## Mn2OS (space group P-6m2), at 10 GPa
PBE results
density of states within about 0.2 eV of the Fermi energy: 0.697 states/eV per atom
average vF: 2.719 10⁵ m/s
spin polarization near EF: -15.66 %
maximum local spin moment: 2.526 μ_B